Relaxed structures from a DFT study of an O vacancy near the interface of GeO2 on Ge(111)

They can include metastable forms and reference structures, such as a clean host or a free molecule. Learned potentials proposed many of the starting structures, and made any amorphous part.

A periodic cell (Ge119H4O63, charge +2), relaxed in r2SCAN:
186
Lattice="12.0419 0 0 -2.007 10.4286 0 0.332 0.7601 27.855" pbc="T T T"
Ge 4.237 0.215 0.718
Ge 6.2 3.69 0.752
Ge 4.113 7.225 0.832
Ge 2.103 3.634 0.922
Ge -0.019 7.159 0.91
Ge 11.943 0.311 0.967
Ge 8.164 0.252 1.136
Ge 10.133 3.762 1.071
Ge 8.181 7.281 1.175
Ge 0.061 9.557 1.438
Ge 4.181 2.525 1.589
Ge 2.1 6.03 1.572
Ge 6.11 6.027 1.591
Ge 0.091 2.583 1.823
Ge 8.128 2.592 1.81
Ge 4.118 9.472 1.759
Ge 10.124 6.027 1.947
Ge 8.111 9.531 2.029
Ge 0.085 9.524 4.012
Ge 4.133 2.528 4.083
Ge 2.081 6.019 4.071
Ge 6.104 6.009 4.093
Ge 0.094 2.558 4.25
Ge 8.101 2.587 4.249
Ge 4.103 9.498 4.2
Ge 10.12 6.02 4.357
Ge 8.116 9.516 4.412
Ge 4.095 4.85 4.933
Ge 2.068 8.333 4.949
Ge 2.127 1.373 4.97
Ge 6.11 1.386 5.023
Ge 6.087 8.292 5.05
Ge 10.118 1.433 5.094
Ge 0.13 4.864 5.063
Ge 8.071 4.886 5.093
Ge 10.177 8.361 5.077
Ge 2.104 1.367 7.448
Ge 4.077 4.843 7.409
Ge 2.07 8.321 7.435
Ge 6.101 1.388 7.472
Ge 10.102 1.422 7.523
Ge 0.1 4.843 7.508
Ge 8.061 4.875 7.543
Ge 6.078 8.305 7.499
Ge 10.132 8.349 7.536
Ge 12.12 0.25 8.314
Ge 2.117 3.672 8.323
Ge 6.051 3.691 8.336
Ge 10.099 3.731 8.34
Ge 0.095 7.148 8.321
Ge 4.072 7.137 8.298
Ge 2.107 10.639 8.281
Ge 6.104 10.636 8.297
Ge 8.098 7.187 8.369
Ge 2.114 10.632 10.73
Ge 6.103 10.633 10.746
Ge 2.11 3.672 10.8
Ge 6.01 3.676 10.798
Ge 10.06 3.731 10.788
Ge 0.071 7.132 10.759
Ge 4.076 7.12 10.764
Ge 8.067 7.173 10.844
Ge 10.089 10.696 10.764
Ge 0.084 9.478 11.433
Ge 8.042 2.521 11.558
Ge 0.056 2.594 11.598
Ge 4.123 9.439 11.565
Ge 2.085 5.988 11.654
Ge 6.056 5.965 11.706
Ge 10.101 6.03 11.66
Ge 8.115 9.502 11.654
Ge 4.077 2.449 11.751
Ge 0.075 9.447 13.817
Ge 8.02 2.528 13.985
Ge 0.044 2.656 14.044
Ge 4.171 9.393 14.002
Ge 2.056 6.01 14.123
Ge 10.07 6.006 14.118
Ge 8.13 9.51 14.128
Ge 6.036 5.878 14.198
Ge 4.061 2.35 14.283
Ge 10.066 1.468 14.749
Ge 2.084 8.402 14.741
Ge 1.891 1.229 14.796
Ge 10.203 8.346 14.816
Ge 8.11 4.775 14.889
Ge 6.183 8.224 14.896
Ge 6.194 1.177 14.99
Ge 3.963 4.683 15.025
Ge 0.049 4.943 15.002
O 1.174 0.996 16.415
O 9.708 1.949 16.418
H 8.231 4.686 16.403
O 10.644 8.513 16.545
O 1.882 8.872 16.456
O 6.456 0.538 16.645
O 6.502 8.203 16.652
O 3.671 4.43 16.751
O 4.006 7.226 17.181
Ge -1.345 10.048 17.391
Ge 0.26 5.346 17.451
O 6.214 5.564 17.766
Ge 5.636 7.212 17.817
Ge 2.48 7.875 17.77
O 9.029 10.3 17.871
Ge 10.039 1.31 18.005
O 6.352 2.839 18.033
O 1.33 6.614 18.023
O 1.137 3.929 18.055
O 10.736 5.717 18.123
Ge 2.877 3.846 18.183
Ge 6.772 1.143 18.282
O 3.22 2.142 18.364
O 8.474 0.998 18.727
O -0.16 9.979 18.673
O 10.989 2.555 18.768
Ge 6.786 4.313 18.854
O 8.513 4.374 19.03
O 8.507 7.213 19.158
O 2.775 8.694 19.255
Ge 9.51 5.783 19.355
O 5.805 7.907 19.405
Ge 2.499 0.978 19.481
O 3.485 4.83 19.5
Ge 3.363 10.214 19.925
Ge 11.783 2.552 20.331
Ge 7.361 7.968 20.25
O 1.207 1.617 20.444
O 7.759 9.65 20.388
O 6.101 4.281 20.458
O 1.864 10.975 20.462
O 0.226 4.15 20.804
Ge 4.446 4.592 20.936
O 10.033 5.827 21.002
O 10.531 1.906 21.365
O 4.217 9.824 21.398
O 0.589 6.799 21.596
O 7.227 7.059 21.745
Ge 7.982 10.722 21.743
Ge -0.501 5.411 21.79
O 3.843 3.254 21.876
O 4.494 6.053 21.879
O 0.28 9.613 22.511
O 9.326 9.989 22.591
O 6.492 10.831 22.629
Ge 5.86 6.685 22.779
Ge 0.928 8.005 22.798
Ge 4.007 9.203 23.021
O 2.625 8.132 23.122
H 11.297 5.001 23.219
H 8.666 0.679 23.542
O 2.008 1.857 23.474
Ge 3.317 3.009 23.514
O 5.326 8.164 23.524
Ge 0.067 10.604 23.944
O 6.312 5.466 23.994
O 2.728 4.52 24.177
O 0.006 7.539 24.229
O 4.044 10.47 24.243
Ge 9.229 9.765 24.298
O 8.762 8.11 24.51
O 4.594 2.465 24.597
O 8.037 10.869 24.948
O -1.276 10.191 24.964
O 1.361 10.32 25.094
Ge 4.833 0.828 25.21
O 10.005 3.114 25.71
Ge 6.146 5.497 25.742
Ge 0.445 6.836 25.739
Ge 2.907 5.11 25.803
O -0.139 5.183 25.784
O 9.183 5.756 25.888
O 2.169 6.687 25.943
Ge 8.476 7.334 26.024
Ge 10.165 1.49 26.33
O 4.511 5.513 26.319
O 6.772 7.041 26.294
Ge 10.389 4.634 26.5
O 6.831 4.275 26.83
O 5.232 0.924 26.905
O 2.304 4.011 27.026
O -0.175 7.797 27.047
O 8.749 1.007 27.233
O 11.707 1.353 27.153
H 4.433 8.13 27.171
O 8.934 8.4 27.32

A periodic cell (Ge119H4O63, charge -1, net moment 1 μB), relaxed in r2SCAN:
186
Lattice="12.0419 0 0 -2.007 10.4286 0 0.332 0.7601 27.855" pbc="T T T"
Ge 4.256 0.207 0.728
Ge 6.21 3.686 0.782
Ge 2.117 3.623 0.948
Ge 0.001 7.157 0.942
Ge 4.124 7.219 0.869
Ge 11.971 0.293 0.996
Ge 10.145 3.752 1.115
Ge 8.175 0.237 1.163
Ge 8.194 7.274 1.205
Ge 0.084 9.555 1.464
Ge 4.186 2.514 1.608
Ge 2.103 6.019 1.598
Ge 6.114 6.026 1.619
Ge 8.123 2.579 1.831
Ge 4.115 9.471 1.782
Ge 0.101 2.569 1.851
Ge 10.131 6.032 1.97
Ge 8.119 9.531 2.047
Ge 0.083 9.536 4.038
Ge 4.129 2.538 4.108
Ge 2.081 6.024 4.099
Ge 6.106 6.019 4.124
Ge 4.104 9.503 4.225
Ge 0.1 2.563 4.284
Ge 8.101 2.583 4.275
Ge 10.122 6.022 4.384
Ge 8.124 9.515 4.436
Ge 4.088 4.863 4.948
Ge 2.123 1.381 4.992
Ge 6.094 1.391 5.035
Ge 2.06 8.341 4.96
Ge 10.112 1.435 5.106
Ge 0.121 4.872 5.086
Ge 8.063 4.888 5.1
Ge 6.081 8.309 5.065
Ge 10.175 8.364 5.099
Ge 4.068 4.856 7.431
Ge 2.1 1.379 7.477
Ge 6.095 1.394 7.491
Ge 10.097 1.424 7.54
Ge 0.097 4.851 7.538
Ge 2.063 8.33 7.455
Ge 6.075 8.311 7.521
Ge 8.056 4.882 7.555
Ge 10.123 8.349 7.56
Ge 12.103 0.257 8.324
Ge 6.032 3.703 8.338
Ge 10.081 3.74 8.347
Ge 0.079 7.162 8.341
Ge 4.055 7.15 8.313
Ge 2.091 10.648 8.299
Ge 6.086 10.644 8.309
Ge 2.103 3.686 8.351
Ge 8.082 7.193 8.385
Ge 2.1 3.684 10.836
Ge 5.999 3.686 10.806
Ge 10.047 3.74 10.801
Ge 0.061 7.143 10.785
Ge 4.066 7.137 10.787
Ge 2.105 10.643 10.757
Ge 6.094 10.643 10.765
Ge 10.078 10.703 10.777
Ge 8.05 7.181 10.864
Ge 0.059 9.496 11.441
Ge 8.013 2.535 11.548
Ge 0.028 2.609 11.597
Ge 4.102 9.455 11.569
Ge 2.064 6.008 11.666
Ge 6.031 5.971 11.706
Ge 10.075 6.043 11.661
Ge 8.095 9.514 11.654
Ge 4.057 2.467 11.76
Ge 0.058 9.468 13.833
Ge 7.999 2.54 13.978
Ge 0.017 2.658 14.045
Ge 4.154 9.422 14.014
Ge 2.044 6.033 14.139
Ge 10.04 6.029 14.123
Ge 8.11 9.527 14.133
Ge 6.008 5.901 14.201
Ge 4.036 2.374 14.299
Ge 10.022 1.488 14.737
Ge 2.057 8.432 14.738
Ge 1.856 1.263 14.789
Ge 10.164 8.373 14.806
Ge 8.065 4.794 14.871
Ge 6.148 8.25 14.88
Ge 6.15 1.212 14.977
Ge 3.932 4.707 15.025
Ge 0.013 4.962 14.975
O 1.17 1.021 16.441
O 9.702 1.969 16.434
H 8.194 4.694 16.387
O 1.871 8.893 16.476
O 6.456 0.552 16.645
O 10.606 8.53 16.556
O 6.489 8.218 16.655
O 3.673 4.444 16.776
O 3.993 7.224 17.205
Ge 0.251 5.358 17.425
Ge -1.348 10.064 17.387
O 6.213 5.581 17.799
Ge 5.63 7.23 17.81
Ge 2.463 7.882 17.77
Ge 10.037 1.336 18.009
O 1.326 6.613 18.044
O 9.052 10.341 17.954
O 6.34 2.846 18.064
O 1.116 3.943 18.082
Ge 2.856 3.862 18.182
O 10.748 5.731 18.172
Ge 6.777 1.148 18.267
O 3.217 2.16 18.387
O 8.473 1.014 18.746
O -0.158 9.976 18.675
O 10.947 2.6 18.806
Ge 6.777 4.322 18.869
O 8.5 4.384 19.075
O 8.525 7.228 19.197
O 2.772 8.694 19.265
Ge 9.512 5.784 19.378
O 5.802 7.912 19.411
Ge 2.495 0.977 19.474
O 3.454 4.833 19.524
Ge 3.362 10.221 19.909
Ge 11.78 2.553 20.341
Ge 7.348 7.966 20.263
O 1.195 1.605 20.442
O 7.735 9.647 20.428
O 6.087 4.288 20.475
O 1.861 10.975 20.463
O 0.24 4.131 20.868
Ge 4.428 4.593 20.942
O 10.027 5.802 21.034
O 10.543 1.9 21.395
O 4.221 9.838 21.39
O 0.582 6.794 21.615
Ge -0.504 5.404 21.822
O 7.215 7.041 21.751
Ge 7.985 10.72 21.774
O 3.841 3.251 21.889
O 4.477 6.05 21.894
O 0.276 9.609 22.517
O 9.326 9.98 22.62
O 6.5 10.85 22.669
Ge 5.851 6.672 22.791
Ge 0.927 8.002 22.813
Ge 4.009 9.21 23.008
O 2.629 8.135 23.104
H 11.298 5.018 23.258
O 2.01 1.851 23.478
Ge 3.316 3.009 23.526
O 5.326 8.168 23.513
H 8.693 0.658 23.591
O 6.301 5.452 23.998
Ge 0.077 10.6 23.952
O 2.719 4.513 24.186
O 0.01 7.547 24.245
O 4.048 10.48 24.22
Ge 9.237 9.762 24.332
O 8.784 8.104 24.531
O 4.599 2.463 24.596
O -1.26 10.191 24.978
O 8.051 10.874 24.972
O 1.383 10.315 25.081
Ge 4.853 0.828 25.221
O 10.034 3.113 25.722
Ge 2.898 5.106 25.819
O -0.147 5.189 25.786
Ge 6.15 5.487 25.756
Ge 0.44 6.838 25.763
O 9.191 5.747 25.896
O 2.17 6.689 25.919
Ge 8.484 7.324 26.049
O 4.507 5.521 26.3
O 6.771 7.046 26.265
Ge 10.179 1.494 26.368
Ge 10.395 4.629 26.544
O 6.832 4.272 26.836
O 5.276 0.914 26.896
O 2.299 4.009 27.032
O -0.165 7.807 27.063
O 8.749 1.021 27.243
O 11.725 1.34 27.168
H 4.437 8.128 27.206
O 8.928 8.402 27.33

A periodic cell (Ge119H4O63), relaxed in r2SCAN:
186
Lattice="12.0419 0 0 -2.007 10.4286 0 0.332 0.7601 27.855" pbc="T T T"
Ge 4.255 0.216 0.759
Ge 6.217 3.699 0.784
Ge 0.005 7.167 0.94
Ge 4.131 7.231 0.871
Ge 11.967 0.31 1
Ge 2.119 3.641 0.955
Ge 10.15 3.766 1.113
Ge 8.181 0.253 1.17
Ge 8.198 7.284 1.21
Ge 0.072 9.565 1.468
Ge 4.189 2.533 1.609
Ge 2.107 6.037 1.599
Ge 6.119 6.037 1.618
Ge 8.131 2.596 1.832
Ge 4.125 9.482 1.789
Ge 0.103 2.586 1.851
Ge 10.135 6.042 1.972
Ge 8.12 9.54 2.052
Ge 0.104 9.531 4.048
Ge 4.152 2.535 4.112
Ge 2.097 6.024 4.104
Ge 6.123 6.014 4.124
Ge 4.122 9.505 4.234
Ge 0.114 2.564 4.284
Ge 8.12 2.59 4.276
Ge 10.144 6.024 4.386
Ge 8.135 9.517 4.439
Ge 4.101 4.86 4.949
Ge 2.136 1.385 4.994
Ge 6.116 1.395 5.044
Ge 2.078 8.342 4.97
Ge 10.125 1.439 5.11
Ge 0.137 4.872 5.091
Ge 8.081 4.894 5.104
Ge 6.094 8.302 5.069
Ge 10.183 8.371 5.1
Ge 4.095 4.85 7.431
Ge 2.126 1.377 7.477
Ge 6.12 1.395 7.497
Ge 10.121 1.424 7.542
Ge 0.121 4.849 7.54
Ge 2.089 8.331 7.462
Ge 6.098 8.311 7.522
Ge 8.082 4.88 7.558
Ge 10.154 8.352 7.562
Ge 12.128 0.26 8.325
Ge 2.127 3.684 8.348
Ge 6.058 3.703 8.341
Ge 10.106 3.739 8.347
Ge 4.08 7.147 8.31
Ge 0.105 7.16 8.34
Ge 2.116 10.65 8.3
Ge 6.111 10.644 8.309
Ge 8.106 7.194 8.379
Ge 2.13 3.68 10.831
Ge 6.033 3.684 10.807
Ge 10.08 3.733 10.797
Ge 0.093 7.142 10.782
Ge 4.096 7.132 10.781
Ge 2.137 10.643 10.755
Ge 6.123 10.639 10.762
Ge 10.113 10.698 10.777
Ge 8.087 7.178 10.858
Ge 0.092 9.495 11.442
Ge 8.044 2.532 11.546
Ge 0.057 2.605 11.594
Ge 4.129 9.451 11.567
Ge 2.093 6.004 11.662
Ge 6.061 5.976 11.701
Ge 10.107 6.039 11.656
Ge 8.123 9.512 11.652
Ge 4.085 2.465 11.759
Ge 0.097 9.456 13.831
Ge 8.042 2.527 13.977
Ge 0.062 2.646 14.046
Ge 4.194 9.406 14.014
Ge 2.081 6.021 14.14
Ge 10.083 6.016 14.121
Ge 8.151 9.513 14.134
Ge 6.054 5.891 14.202
Ge 4.079 2.36 14.305
Ge 10.064 1.475 14.729
Ge 2.094 8.42 14.735
Ge 1.897 1.248 14.789
Ge 10.204 8.36 14.804
Ge 8.108 4.782 14.868
Ge 6.186 8.24 14.881
Ge 6.191 1.2 14.973
Ge 3.971 4.697 15.019
Ge 0.051 4.948 14.978
O 1.194 1.006 16.428
O 9.735 1.954 16.419
H 8.241 4.68 16.383
O 10.645 8.516 16.548
O 1.904 8.886 16.466
O 6.489 0.552 16.638
O 6.526 8.213 16.65
O 3.713 4.447 16.766
O 4.03 7.229 17.195
Ge 0.284 5.348 17.427
Ge -1.321 10.051 17.383
O 6.245 5.577 17.785
Ge 5.665 7.226 17.81
Ge 2.499 7.879 17.766
O 9.072 10.322 17.928
Ge 10.067 1.324 18
O 1.363 6.606 18.023
O 6.364 2.843 18.061
O 1.157 3.935 18.066
Ge 2.898 3.852 18.173
O 10.782 5.724 18.165
Ge 6.803 1.145 18.267
O 3.246 2.147 18.36
O 8.502 1.01 18.734
O -0.132 9.971 18.669
O 10.989 2.585 18.784
Ge 6.809 4.32 18.863
O 8.534 4.378 19.049
O 8.549 7.22 19.194
O 2.798 8.69 19.262
Ge 9.541 5.779 19.371
O 5.832 7.908 19.409
Ge 2.524 0.975 19.462
O 3.493 4.815 19.52
Ge 3.388 10.216 19.913
Ge 11.811 2.553 20.327
Ge 7.378 7.965 20.264
O 1.232 1.613 20.431
O 7.766 9.648 20.417
O 6.125 4.298 20.472
O 1.887 10.977 20.453
O 0.265 4.136 20.843
Ge 4.466 4.591 20.944
O 10.05 5.795 21.027
O 10.57 1.903 21.377
O 4.231 9.837 21.403
O 0.598 6.797 21.615
Ge -0.479 5.399 21.812
O 7.237 7.057 21.761
Ge 8.004 10.728 21.76
O 3.887 3.254 21.904
O 4.503 6.054 21.887
O 0.286 9.613 22.518
O 9.337 9.99 22.62
O 6.516 10.861 22.65
Ge 5.867 6.685 22.792
Ge 0.936 8.005 22.815
Ge 4.016 9.214 23.023
O 2.636 8.139 23.119
H 11.325 5 23.246
O 2.031 1.858 23.475
Ge 3.34 3.012 23.534
O 5.335 8.173 23.523
H 8.702 0.692 23.567
Ge 0.081 10.607 23.95
O 6.313 5.467 24.008
O 2.737 4.517 24.195
O 0.014 7.549 24.246
O 4.052 10.476 24.248
Ge 9.241 9.777 24.331
O 8.784 8.12 24.539
O 4.606 2.463 24.625
O -1.258 10.208 24.978
O 8.052 10.887 24.973
O 1.379 10.313 25.09
Ge 4.847 0.823 25.238
O 10.027 3.124 25.736
Ge 2.91 5.115 25.824
O -0.138 5.197 25.801
Ge 6.156 5.503 25.762
Ge 0.449 6.847 25.764
O 9.195 5.762 25.907
O 2.177 6.696 25.931
Ge 8.488 7.339 26.054
O 4.516 5.527 26.32
O 6.777 7.056 26.288
Ge 10.177 1.502 26.369
Ge 10.398 4.643 26.544
O 6.84 4.286 26.846
O 5.241 0.905 26.927
O 2.305 4.025 27.046
O -0.156 7.818 27.066
O 11.721 1.351 27.178
H 4.44 8.144 27.21
O 8.752 1.023 27.254
O 8.936 8.411 27.342

A periodic cell (Ge119H4O63, charge +2), relaxed in r2SCAN:
186
Lattice="12.0419 0 0 -2.007 10.4286 0 0.332 0.7601 27.855" pbc="T T T"
Ge 6.191 3.682 0.739
Ge 4.223 0.218 0.776
Ge 4.103 7.214 0.832
Ge 2.109 3.608 0.927
Ge -0.026 7.138 0.934
Ge 11.926 0.3 0.962
Ge 8.142 0.225 1.138
Ge 10.097 3.748 1.102
Ge 8.174 7.275 1.164
Ge 0.042 9.545 1.445
Ge 4.179 2.524 1.63
Ge 2.094 6.009 1.569
Ge 6.102 6.019 1.583
Ge 0.075 2.575 1.809
Ge 8.097 2.568 1.817
Ge 4.102 9.453 1.78
Ge 10.105 6.022 1.963
Ge 8.096 9.521 2.027
Ge 0.069 9.523 4.021
Ge 4.126 2.53 4.113
Ge 2.072 6.012 4.068
Ge 6.089 6.001 4.093
Ge 0.082 2.555 4.24
Ge 4.091 9.491 4.216
Ge 8.082 2.576 4.255
Ge 10.102 6.018 4.369
Ge 8.102 9.507 4.41
Ge 4.076 4.85 4.945
Ge 2.051 8.328 4.946
Ge 2.108 1.377 4.974
Ge 6.096 1.379 5.04
Ge 10.104 1.427 5.083
Ge 0.117 4.863 5.054
Ge 8.052 4.881 5.092
Ge 6.073 8.286 5.05
Ge 10.161 8.362 5.087
Ge 4.05 4.842 7.419
Ge 2.054 8.328 7.431
Ge 2.081 1.379 7.454
Ge 6.086 1.393 7.486
Ge 10.086 1.42 7.513
Ge 0.086 4.851 7.497
Ge 8.044 4.88 7.543
Ge 6.06 8.305 7.497
Ge 10.117 8.355 7.548
Ge 12.095 0.262 8.315
Ge 2.077 3.681 8.341
Ge 6.027 3.705 8.329
Ge 10.086 3.736 8.309
Ge 4.047 7.137 8.284
Ge 0.081 7.157 8.313
Ge 6.085 10.637 8.29
Ge 2.08 10.65 8.266
Ge 8.073 7.195 8.364
Ge 4.055 7.12 10.745
Ge 6.085 10.636 10.742
Ge 2.089 10.657 10.713
Ge 2.054 3.687 10.833
Ge 5.988 3.705 10.791
Ge 10.061 3.746 10.753
Ge 0.071 7.15 10.752
Ge 8.039 7.188 10.839
Ge 10.07 10.706 10.77
Ge 0.062 9.5 11.409
Ge 8.031 2.552 11.469
Ge 4.076 9.44 11.5
Ge -0.01 2.591 11.642
Ge 10.079 6.054 11.595
Ge 8.089 9.519 11.646
Ge 4.03 2.487 11.706
Ge 2.064 6.011 11.671
Ge 6.021 5.992 11.705
Ge 0.066 9.48 13.795
Ge 7.971 2.603 13.885
Ge 4.117 9.391 13.93
Ge 10.05 6.047 14.038
Ge -0.04 2.656 14.132
Ge 8.107 9.514 14.138
Ge 3.98 2.423 14.226
Ge 5.992 5.931 14.218
Ge 2.047 6.041 14.162
Ge 6.089 1.238 14.709
Ge 9.914 1.466 14.745
Ge 1.848 1.257 14.774
Ge 8.079 4.852 14.817
Ge 2.038 8.443 14.773
Ge 10.198 8.368 14.774
Ge -0.008 4.986 14.948
Ge 6.114 8.292 14.869
Ge 3.938 4.719 15.073
H 8.31 4.749 16.319
O 6.555 0.706 16.409
O 1.307 0.959 16.458
O -1.243 8.448 16.487
O 1.921 8.925 16.508
O 9.362 1.699 16.584
O 6.384 8.398 16.644
O 3.792 4.379 16.82
O 3.979 7.216 17.302
Ge -1.225 9.972 17.341
Ge 7.628 1.644 17.366
Ge 0.212 5.357 17.375
O 6.825 3.145 17.582
O 9.062 10.106 17.629
O 6.327 5.77 17.794
Ge 5.628 7.372 17.843
Ge 2.431 7.873 17.815
O 1.113 3.922 17.926
O 1.257 6.621 17.982
O 10.674 5.636 18.079
Ge 10.124 1.005 18.166
Ge 2.839 3.863 18.189
O 3.202 2.17 18.471
O 8.443 0.921 18.746
O 11.103 2.303 18.735
Ge 6.88 4.44 18.772
O -0.235 9.994 18.772
O 8.587 7.372 19.118
O 8.517 4.543 19.331
Ge 9.575 5.943 19.39
O 5.861 8.085 19.418
O 2.609 8.575 19.383
Ge 2.464 0.998 19.553
O 3.316 4.859 19.559
O 5.938 3.969 20.149
Ge 3.231 10.065 20.128
Ge 7.435 8.106 20.217
Ge 11.783 2.564 20.343
O 7.909 9.802 20.322
O 1.21 1.667 20.558
O 0.096 4.232 20.605
O 1.753 10.929 20.604
Ge 4.44 4.539 20.856
O 10.193 6.168 20.989
O 10.505 2.003 21.394
O 4.036 9.608 21.609
O 4.707 6.014 21.742
O 0.792 6.696 21.711
O 7.319 7.192 21.713
Ge -0.453 5.444 21.763
Ge 8.026 10.794 21.774
O 3.873 3.249 21.873
O 0.4 9.498 22.619
O 9.375 10.057 22.599
O 6.497 10.774 22.587
Ge 5.99 6.66 22.747
Ge 1.002 7.884 22.96
H 11.28 4.886 23.128
Ge 4.012 9.047 23.254
O 2.088 1.788 23.469
Ge 3.384 2.957 23.511
O 2.66 7.956 23.466
H 6.611 10.997 23.525
O 5.399 8.048 23.613
O 6.457 5.43 23.943
Ge 0.141 10.554 23.998
O 2.766 4.454 24.183
O -0.033 7.381 24.291
Ge 9.268 9.775 24.306
O 4.12 10.342 24.438
O 4.697 2.398 24.539
O 8.786 8.123 24.487
O 8.053 10.87 24.927
O -1.233 10.16 24.983
O 1.405 10.313 25.185
Ge 4.888 0.809 25.287
O 9.927 3.087 25.734
Ge 6.214 5.483 25.695
Ge 2.957 5.06 25.805
O 9.256 5.774 25.828
Ge 0.43 6.715 25.818
O -0.117 5.055 25.895
O 2.155 6.594 26.023
Ge 8.521 7.336 26.005
O 4.563 5.554 26.205
Ge 10.132 1.462 26.338
O 6.821 7.026 26.263
Ge 10.346 4.59 26.538
O 6.857 4.268 26.816
O 5.249 1.015 26.971
O 2.439 3.93 27.034
O 11.682 1.34 27.145
O -0.191 7.738 27.074
O 8.726 0.937 27.23
H 4.425 8.134 27.172
O 8.952 8.399 27.31

A periodic cell (Ge119H4O63, charge +2), relaxed in r2SCAN:
186
Lattice="12.0419 0 0 -2.007 10.4286 0 0.332 0.7601 27.855" pbc="T T T"
Ge 6.162 3.681 0.749
Ge 4.212 0.219 0.806
Ge 4.112 7.199 0.854
Ge 11.988 0.253 0.98
Ge 2.176 3.604 0.981
Ge -0.004 7.125 0.975
Ge 8.198 0.193 1.101
Ge 10.143 3.71 1.127
Ge 8.186 7.252 1.193
Ge 0.069 9.524 1.508
Ge 2.107 6.002 1.603
Ge 6.106 6.015 1.603
Ge 4.202 2.508 1.716
Ge 4.125 9.463 1.739
Ge 0.118 2.543 1.805
Ge 8.102 2.547 1.768
Ge 10.114 5.998 1.963
Ge 8.125 9.511 2.039
Ge 2.09 6.012 4.104
Ge 6.111 6.013 4.11
Ge 0.094 9.52 4.066
Ge 4.154 2.531 4.183
Ge 0.109 2.55 4.248
Ge 8.097 2.574 4.23
Ge 4.115 9.501 4.197
Ge 10.125 6.014 4.372
Ge 8.126 9.515 4.424
Ge 2.123 1.379 5.002
Ge 4.104 4.87 4.965
Ge 2.081 8.337 4.955
Ge 6.126 1.379 5.058
Ge 10.114 1.438 5.085
Ge 0.123 4.861 5.063
Ge 8.069 4.88 5.081
Ge 6.086 8.307 5.057
Ge 10.17 8.359 5.092
Ge 4.092 4.887 7.433
Ge 2.078 8.353 7.441
Ge 2.099 1.399 7.476
Ge 6.113 1.415 7.505
Ge 10.097 1.447 7.528
Ge 0.094 4.87 7.508
Ge 8.062 4.904 7.536
Ge 6.076 8.348 7.515
Ge 10.131 8.371 7.547
Ge 4.109 0.246 8.285
Ge 8.108 0.246 8.345
Ge 12.109 0.274 8.322
Ge 2.116 3.727 8.302
Ge 6.061 3.731 8.349
Ge 10.087 3.762 8.333
Ge 0.096 7.182 8.312
Ge 4.07 7.186 8.32
Ge 8.086 7.222 8.371
Ge 0.072 7.191 10.748
Ge 2.11 10.697 10.732
Ge 12.089 0.308 10.774
Ge 6.031 3.742 10.814
Ge 2.114 3.766 10.761
Ge 10.05 3.781 10.781
Ge 4.07 7.188 10.786
Ge 8.053 7.237 10.85
Ge 6.091 10.698 10.81
Ge 0.089 9.531 11.44
Ge 0.075 2.663 11.515
Ge 8.047 2.594 11.631
Ge 10.092 6.094 11.623
Ge 4.089 9.508 11.617
Ge 4.056 2.547 11.693
Ge 6.043 6.037 11.726
Ge 2.076 6.071 11.669
Ge 8.101 9.561 11.7
Ge 0.088 9.52 13.827
Ge 0.066 2.737 13.931
Ge 8.012 2.639 14.084
Ge 2.028 6.123 14.149
Ge 10.054 6.096 14.066
Ge 4.11 9.503 14.067
Ge 4.016 2.479 14.19
Ge 5.998 5.982 14.223
Ge 8.108 9.601 14.188
Ge 1.894 1.32 14.738
Ge 10.121 1.593 14.717
Ge 10.199 8.424 14.794
Ge 8.097 4.922 14.913
Ge 0.014 5.005 14.93
Ge 6.116 8.337 14.939
Ge 2.051 8.494 14.9
Ge 6.093 1.349 14.959
Ge 3.913 4.781 15.043
O 1.342 1.045 16.412
O 10.417 2.179 16.365
H 8.281 4.935 16.419
O -1.353 8.548 16.527
O 6.054 0.799 16.629
O 1.789 8.919 16.633
O 6.27 8.289 16.707
O 3.597 4.521 16.776
Ge -1.217 10.088 17.346
Ge 0.082 5.391 17.376
O 3.786 7.282 17.521
O 7.152 3.103 17.738
O 8.525 0.666 17.784
O 6.17 5.682 17.783
Ge 10.12 1.313 17.855
O 10.479 5.629 17.944
Ge 5.488 7.289 17.906
O 0.992 4.002 18.026
Ge 2.228 7.915 18.006
O 9.248 10.417 18.002
O 1.025 6.682 18.125
Ge 6.881 1.338 18.161
Ge 2.734 4.04 18.211
O 3.152 2.364 18.494
O -0.01 10.04 18.627
Ge 6.887 4.439 18.806
O 10.475 2.545 19.037
O 8.664 7.636 19.099
Ge 9.558 6.137 19.343
Ge 2.356 1.138 19.429
O 5.784 7.915 19.495
O 8.364 4.896 19.618
O 3.294 5.033 19.555
O 2.396 8.528 19.651
O 5.861 3.938 20.133
Ge 7.386 8.167 20.177
O 0.907 1.501 20.299
O 7.425 9.91 20.35
Ge 11.529 2.496 20.415
O 3.638 0.764 20.571
O 10.546 6.433 20.743
O 0.074 4.075 20.79
Ge 4.424 4.619 20.832
Ge 2.24 9.648 20.942
O 7.45 7.136 21.612
O 10.513 1.907 21.708
Ge -0.47 5.425 21.736
O 3.724 3.371 21.819
O 4.772 6.015 21.822
Ge 7.782 10.754 21.831
O 1.074 6.327 21.865
O 3.699 9.742 21.861
O 0.951 9.178 22.331
O 9.046 9.706 22.458
Ge 6.166 6.632 22.693
O 6.289 10.88 22.723
O 2.209 1.516 23.083
H 10.965 5.098 23.077
Ge 1.365 7.513 23.065
Ge 3.315 2.852 23.404
Ge 4.173 8.997 23.392
O 5.669 8.136 23.463
H 8.465 0.746 23.628
O 2.982 7.699 23.616
Ge 0.311 10.345 23.704
O 6.766 5.481 23.898
Ge 9.266 9.573 24.16
O 2.42 4.081 24.275
O 0.158 7.447 24.302
O 4.674 2.265 24.366
O 8.904 7.924 24.542
O -1.111 9.891 24.528
O 4.228 10.221 24.65
O 1.51 10.124 24.936
O 8.232 10.773 24.889
Ge 4.891 0.751 25.248
O 4.493 5.573 25.402
Ge 6.2 5.456 25.584
Ge 2.935 4.919 25.726
O 10.014 2.978 25.768
O -0.251 5.102 25.786
Ge 0.425 6.702 25.868
O 9.039 5.593 26.048
O 2.126 6.43 26.081
Ge 8.458 7.238 26.066
Ge 10.277 1.339 26.325
O 6.734 6.992 26.262
Ge 10.326 4.508 26.574
O 6.529 4.219 26.797
O 5.041 1.072 26.932
O 11.837 1.186 27.109
O 2.706 3.882 27.1
O -0.151 7.775 27.088
O 8.856 0.819 27.201
H 4.411 8.055 27.185
O 8.922 8.342 27.32
